{"compound": "Pd3 Zr1", "space_group": "P6₃/mmc, hexagonal", "method": "DFT-r2SCAN", "Zr-site V_zz [×10²¹ V/m²]": -4.48, "electric field gradient asymmetry η at the zirconium nucleus": 0.00, "absolute value of eQV_zz/h at the zirconium nucleus [MHz]": 19.1, "max. NQR freq. (Zr) [MHz]": 5.72, "Pd-site V_zz [×10²¹ V/m²]": 9.23, "electric field gradient asymmetry η at the palladium nucleus": 0.07}
{"compound": "Li6CuF12", "space_group": "R-3", "method": "DFT-r2SCAN", "avg. Bader charge (Li) [e]": 0.92, "avg. Bader charge (Cu) [e]": 1.88, "avg. Bader charge (F) [e]": -0.62}
{"compound": "C₇H₁₀N₆O₈", "space_group": "C2/c, monoclinic", "method": "r²SCAN with spin–orbit coupling", "energy separation of the spin-split valence bands [meV]": 0.00, "linear spin-splitting coefficient for holes [eV Å]": 0.00, "conduction-band spin splitting [meV]": 0.00, "spin-splitting coefficient α_CB [eV Å]": 0.00}
{"compound": "Ti2CdC", "space_group": "P63/mmc", "method": "DFT-r2SCAN", "avg. Bader charge (Ti) [e]": 1.45, "avg. Bader charge (Cd) [e]": -0.78, "avg. Bader charge (C) [e]": -2.13}
{"compound": "Ba1 Ga2 Rh1 Zn1", "space_group": "P4/mmm, tetragonal", "method": "DFT-r2SCAN", "calculated band gap [eV]": 0.0}
{"compound": "Mn₃F₈·12H₂O", "space_group": "P1̄, triclinic", "method": "DFT-HSE06", "calculated band gap [eV]": 2.8}
{"compound": "Ba4 O1 Sb1 Sn1", "space_group": "Cmcm, orthorhombic", "method": "r²SCAN+rVV10", "elastic tensor component C11 [GPa]": 65.5, "elastic tensor component C12 [GPa]": 22.2, "elastic tensor component C13 [GPa]": 17.3, "elastic tensor component C22 [GPa]": 45.6, "elastic tensor component C23 [GPa]": 23.6, "elastic tensor component C33 [GPa]": 65.3}
{"compound": "Ag1 Rb2 S4 Ta1", "space_group": "Fddd, orthorhombic", "method": "r²SCAN+rVV10", "absolute value of eQV_zz/h at the sulfur nucleus [MHz]": 8.31, "max. NQR freq. (S) [MHz]": 4.20}
{"compound": "Np1 Pu3 Rb3 S8", "space_group": "R3̄m, rhombohedral", "method": "r²SCAN+rVV10 shifted to the HSE06 gap", "refractive index for 589 nm light polarised normal to the c axis": 2.91, "n (E ∥ c, λ = 589 nm)": 2.07}
{"compound": "Y2CoPd", "space_group": "P4/mmm", "method": "DFT-r2SCAN", "atomic volume [Å3/atom]": 20}
{"compound": "Au1 Ga1 V6", "space_group": "C2/m, monoclinic", "method": "DFT-r2SCAN", "plasma frequency [eV]": 2.87, "Fermi-surface rms average of v_F [×10⁵ m/s]": 2.42, "bulk resistivity × electron mean free path [×10⁻¹⁶ Ω m²]": 15.8, "minimum plasma energy ħω_p [eV]": 2.41, "largest intraband plasma frequency [eV]": 3.36, "best-axis ρλ [×10⁻¹⁶ Ω m²]": 11.8}
{"compound": "CsNb4Br11", "space_group": "Pmma", "method": "r²SCAN+rVV10 shifted to the HSE06 gap", "refractive index in the long-wavelength limit": 2.60, "high-frequency relative permittivity": 6.75, "RI at 589 nm": 2.45, "zero-frequency electronic birefringence Δn(0)": 0.500, "birefringence at a wavelength of 589 nm": 0.549, "E_onset (direct absorption, α = 1/μm) [eV]": 1.28}